Computed values

Within HSE06, C15 Laves phase V$_{2}$Ta (-1.6% (111) biaxial strain) is found to have a computed E$_{gap}$ of 0.00 eV. Experimentally, unstrained V2Ta (C-15, Fd-3m) has a band gap of 0 eV (a metal, no gap). Within SevenNet-l3i5 (machine-learned potential), PdCa$_{2}$O$_{4}$ in Cmmm, no. 65 is found to have an atomic volume of 14.8 Å³ per atom.